Computed values

Compound, System, Theory, Remark, "Removal energy (at the easiest site found, with any ligands taken from the surface) [eV]"
"Si(100)-(2×1), with one OH and one H on each dimer, and every OH on the same side of the row, after replacing 3.4 OH per nm² by F", "removal of one surface atom as SiF2(g), 1.18 nm² cell", r²SCAN+rVV10, not checked against measurements; an upper bound, 5.36